At the PET-OMat-S (machine-learned potential) level, Zr4AgZn3 in P4/mmm (remark: without LO-TO splitting) shows a highest zone-center phonon of 185 cm⁻¹.

According to LDA, orthorhombic InGaTe₃ in Cmc2₁ (+4.5% uniaxial deformation along [100]) (remark: without LO-TO splitting) has a highest zone-center phonon of 230 cm⁻¹.